r2SCAN+rVV10 run on In4ICl3 (Cmmm, No. 65) finished: hole effective mass along the c axis = 0.23 m₀, effective mass of holes in the a direction = 0.23 m₀, mh* along b = 0.47 m₀
r2SCAN+rVV10 run on Rb3Y2US6 (C2/m) finished: volume magnetization μ0M = 0.11 T
r2SCAN+rVV10 run on C16H8F6O2 (P21/c, No. 14) finished: number of 2p electrons per carbon atom in filled states = 2.6, centroid of the occupied C 2p PDOS (E_VBM = 0) = -5.54 eV, number of 1s electrons per hydrogen atom in filled states = 0.6, centroid of the occupied H 1s PDOS (E_VBM = 0) = -6.74 eV, number of 2p electrons per oxygen atom in filled states = 4.6, centroid of the occupied O 2p PDOS (E_VBM = 0) = -5.82 eV
DFT (r2SCAN) run on YMoFe (R-3m, No. 166) finished: plasma energy ħω_p = 3.51 eV, rms electron group velocity at EF = 3.21 ×10⁵ m/s, figure of merit ρ0λ = 13.9 ×10⁻¹⁶ Ω m², minimum plasma frequency = 1.67 eV, largest principal plasma frequency = 4.13 eV, ρ × λ (best axis) = 10.4 ×10⁻¹⁶ Ω m²
DFT (r2SCAN) run on Mn6Si5 (Ibam, No. 72) finished: volume magnetization μ0M = 1.29 T, electron spin polarisation at εF = -18 %
DFT (r2SCAN) run on CsZnBP2O8 (P-1) finished: energy separation ΔE to the next valence band = 0.00 eV
r2SCAN+rVV10 run on Ca4RhCuZn2 (P-6m2) finished: ε1 at 633 nm = -8.9, imaginary part of the relative permittivity at 633 nm = 8.4
DFT (r2SCAN) run on Mg2ZrZn9 (R-3m) finished: volume-normalised absorption cross-section of a small spherical particle in water over 400–700 nm = 9.1 μm²/μm³, volume-normalised absorption cross-section of a small spherical particle in water over 700–1350 nm = 3.9 μm²/μm³
DFT (r2SCAN) run on RaLaCuO2(BO3) (P4bm, No. 100) finished: hole eff. mass (ab plane) = 0.41 m₀
DFT (r2SCAN) run on AuBiAs (P3m1, No. 156) finished: N(EF) with SOC = 0.47 per eV per atom
DFT (r2SCAN) run on Mg6In5Sn (Immm, No. 71) finished: ε1 at 633 nm = -25, imaginary part of the relative permittivity at 633 nm = 29
DFT (r2SCAN) run on GdFe6Sn6 (Cmcm) finished: volume magnetization μ0M = 0.38 T, electron spin polarisation at εF = -20 %